Within HSE06 with spin–orbit coupling, the AlGaN (Al fraction 0.625)/AlGaN (Al fraction 0.75) heterojunction (substrate: In₀.₀₆₂₅Ga₀.₉₃₇₅N(0001)) (remark: this method failed a lab check: barrier for holes) is found to have a hole barrier from the first layer into the second of 0.0678 eV.

the La₀.₅Y₀.₅LuO₃/LaYO₃ heterojunction (substrate: LaYO₃(001)) was studied in a dielectric-dependent hybrid with spin–orbit coupling, where its hole barrier from the first layer into the second equals 0.264 eV, its calculated first layer's gap equals 6.11 eV and its calculated second layer's gap equals 6.86 eV.

Within HSE06 with spin–orbit coupling, the Ge/ZnCdS (Zn fraction 0.4375) heterojunction (substrate: GaAs(110)) is found to have a hole barrier from the first layer into the second of 2.03 eV, a calculated first layer's gap of 0.711 eV and a calculated second layer's gap of 2.49 eV.

Within a dielectric-dependent hybrid with spin–orbit coupling, the β-Al₀.₅In₀.₂₅Ga₁.₂₅O₃/β-AlIn₀.₅Ga₀.₅O₃ heterojunction (substrate: β-Ga₂O₃(−201)) (remark: this method failed a lab check: barrier for holes) is found to have a hole barrier from the first layer into the second of -0.0802 eV.